Simulation summary

Compound	Space group	Case	Functional	Remark	Result
CdCu2SiTeSe3	Cm	N replacing Te (N(Te))	r2SCAN with HSE06 band edges	-	(0/-1) level relative to the valence band maximum 0.06 eV; (0/-1) level's depth below the conduction band minimum 1.32 eV
Ag2SiSe3	P21/c	Pm replacing Ag (Pm(Ag)), on the 4e position, fractional coordinates 0.27, 0.54, 0.76	r2SCAN with HSE06 band edges	further charges may be stable; 4f levels left out	(+2/0) level relative to the valence band maximum 1.43 eV; (+2/0) level's depth below the conduction band minimum 0.25 eV